With LAK on r²SCAN geometries, we obtain for a Ga atom (bonded to 4 O at 1.83 to 1.88 Å) in amorphous InGaZnO4 (cooled at 3 K/ps) (defect-free, quenched sample 3) (remark: such values missed their lab check; a learned potential made the glass) a gallium-71 quadrupolar coupling C_Q of 16.2 MHz.